Within DFT-HSE06, a defect pair of Al-site Zr and O-site F (Zr(Al)–F(O)) in alpha-aluminium oxide (R-3c, No. 167) (most stable geometry for each charge state) (remark: the spin is unsure; not checked against measurements) is found to have a (0/−1) CTL above the VBM of 6.66 eV, a dε(0/-1)/dP, referenced to the VBM of -4 meV/GPa and a pressure coefficient of E_C − ε(0/-1) of 55 meV/GPa.